First-principles data

orthorhombic ordered In0.75Al0.25P0.75As0.25 (space group Amm2) by sX-LDA → calculated band gap Eg 1.0 eV
trigonal TiPt4S4Se6 (space group P3m1), +2.25% shear deformation between [1-100] and [0001] by GFN1-xTB (tight binding) (remark: doubtful: so small a gap may close between the k-points) → calculated band gap Eg 0.1 eV